Calculated properties

Q: What does HSE give for the F–Y complex (F_O–Y_Hf) in baddeleyite-type HfO2 (charge +1, spin 1/2, on the O site with 3 Hf at a mean 2.08 Å, about C1 symmetry, nucleus: O with 2 Hf at 2.13 to 2.15 Å and 1 Y at 2.40 Å, with the most spin)?
A: The principal ¹⁷O hyperfine value (smallest in size) is 64.8 MHz, the principal ¹⁷O hyperfine value (middle in size) is 65.3 MHz, the principal ¹⁷O hyperfine value (largest in size) is -271 MHz and the core-polarization part of the isotropic ¹⁷O hyperfine coupling is 95.3 MHz.